At the WC level, KInS2 (space group R-3m) shows an enthalpy of formation of -1.05 eV atom⁻¹. According to SevenNet-0 (machine-learned potential), SrScAgSe₃ (space group Cmcm, No. 63) has an enthalpy of formation of -1.41 eV atom⁻¹. At the DFT-PBEsol level, Ba₂NiAgN (space group P4/mmm, No. 123) shows an enthalpy of formation of -0.41 eV atom⁻¹. According to r²SCAN+SOC, TlScCdF₆ (space group P312, No. 149) has an enthalpy of formation of -3.09 eV atom⁻¹.